With LDA, we obtain for Pca2₁ ZrO2 with 6.25% Y on cation sites and 3.12% F on anion sites (stress-free, single Zr30Y2O62F2 special quasirandom structure, collective polarization reversal through the Pbcm intermediate with oxygen crossing the cation planes) (remark: the same calculation in r2SCAN+rVV10 missed its lab check; real films switch at far lower fields) an E_c,int from the path's maximum slope, forward direction of 14.4 MV/cm and a backward intrinsic coercive field (maximum-slope estimate from the switching path) of 14.4 MV/cm.
With r2SCAN, we obtain for wurtzite Al0.67Sc0.33N with Hf on 6.25% of the cation sites and compensating vacancies on 2.08% of the cation sites (stress-free, one quasi-random Al28Sc16Hf3N48 cell, uniform polarization reversal through the layered hexagonal structure) (remark: the same calculation in r2SCAN+rVV10 missed its lab check; real films switch at far lower fields) an E_c,int from the path's maximum slope, forward direction of 11.5 MV/cm and a backward intrinsic coercive field (maximum-slope estimate from the switching path) of 8.3 MV/cm.
Calculations on ferroelectric orthorhombic (Pca2_1) ZrO2 with 3.12% uncompensated oxygen vacancies (per O site) (stress-free Zr32O62 supercell, uniform polarization switching through the Pbcm phase, oxygen passing through the cation planes) with r²SCAN+rVV10 (remark: this method missed its lab check; real films switch at far lower fields) yield an E_c,int from the path's maximum slope, forward direction of 12.1 MV/cm and a backward intrinsic coercive field (maximum-slope estimate from the switching path) of 12.0 MV/cm.
Calculations on polar orthorhombic (Pca21) HfO2 with Mg on 3.12% of the cation sites and compensating vacancies on 1.56% of the O sites ((111) film at +2% biaxial strain, one quasi-random Hf31MgO63 cell, uniform polarization reversal with the polar and spacer layers swapping roles) with PBEsol (remark: the same calculation in r2SCAN+rVV10 missed its lab check; another path to the same state is lower; real films switch at far lower fields) yield an E_c,int from the path's maximum slope, forward direction of 14.0 MV/cm and a backward intrinsic coercive field (maximum-slope estimate from the switching path) of 11.8 MV/cm.
Calculations on polar orthorhombic (space group No. 29) HfO2 with Ce on 12.5% of cation sites, the dopants arranged to fill adjacent cation planes normal to c in turn (polar–spacer layer exchange pathway, uniform ferroelectric switching in a Hf28Ce4O64 supercell at zero stress) with r²SCAN+rVV10 (remark: this method missed its lab check; another path to the same state is lower; real films switch at far lower fields) yield an E_c,int from the path's maximum slope, forward direction of 14.2 MV/cm and a backward intrinsic coercive field (maximum-slope estimate from the switching path) of 14.3 MV/cm.
With r²SCAN+rVV10, we obtain for polar Pca2₁ ZrO2 containing Mg on 3.12% of cation sites together with compensating O-site vacancies on 1.56% of O sites (biaxially strained (0%) (111) film, single Zr31MgO63 SQS, coherent polarization reversal through the tetragonal structure) (remark: this method missed its lab check; real films switch at far lower fields) an E_c,int from the path's maximum slope, forward direction of 8.9 MV/cm and a backward intrinsic coercive field (maximum-slope estimate from the switching path) of 7.1 MV/cm.
With PBEsol, we obtain for Al0.83Sc0.17N (wurtzite), Gd content 16.7% of cation sites (unstressed, one Al32Sc8Gd8N48 SQS, uniform polarity inversion across the flat-layer hexagonal state) (remark: the same calculation in r2SCAN+rVV10 missed its lab check; real films switch at far lower fields) an E_c,int from the path's maximum slope, forward direction of 16.2 MV/cm and a backward intrinsic coercive field (maximum-slope estimate from the switching path) of 18.6 MV/cm.
With PBEsol, we obtain for wurtzite GaN with Li on 4.17% of the cation sites and Zr on 8.33% of the cation sites (stress-free, one quasi-random Ga42Zr4Li2N48 cell, uniform polarization reversal through the layered hexagonal structure) (remark: the same calculation in r2SCAN+rVV10 missed its lab check; real films switch at far lower fields) an E_c,int from the path's maximum slope, forward direction of 30.1 MV/cm and a backward intrinsic coercive field (maximum-slope estimate from the switching path) of 28.9 MV/cm.